Computed values

reaction of H3PO4 with Si(OSiH3)(OH)2–OSiH3 (model compound for SiO2) that cleaves the Si–O linkage in aqueous solution, no explicit water beyond the model, etchant concentration 1 mol·L⁻¹, secondary associative path (not the lowest found) / ωB97M-V/SMD//B3LYP-D4 (remark: this method missed its lab check) / Gibbs free energy barrier at 25 °C (largest rise from the reactants or any preceding minimum) 82.0 kJ mol⁻¹